Computed values

## amorphous InGaZnO4 of low density (5.24 g/cm³), O atom (bonded to 2 In and 1 Ga; to 2 In, 1 Ga and 1 Zn without the defect; 3.48 Å from the defect) at an O vacancy (charge 0; the missing O was bonded to 1 Ga and 2 Zn; nearest metals Zn at 1.4 Å, Zn at 1.6 Å, Ga at 1.6 Å, Zn at 3.5 Å and Ga at 3.6 Å)
r²SCAN results
remark: such values missed their lab check; a learned potential made the glass
nuclear quadrupole coupling constant C_Q of ¹⁷O: 3.19 MHz
EFG asymmetry parameter η: 0.34